DFT results

- CsSbClF3 (space group I-42m), (112) surface, outermost layer half a layer of Cl, subsurface 2 Cs, from the bulk band edges: HSE06 IP 6.49 eV
- BaCaMgSbAs (space group Cmc21), (010) surface, ending in Ba over Sb, from the bulk band edges: r²SCAN+rVV10 IP 3.07 eV
- CuAuSeS3 (space group P2_1/m), (10-1) surface, outermost layer Se, subsurface 2 S, from the bulk band edges: r2SCAN IP 5.58 eV
- TmP5 (space group P2_1/m), (10-2) surface, outermost layer half a layer of P, subsurface TmP2, from the bulk band edges: r2SCAN (remark: 4f levels left out) IP 5.25 eV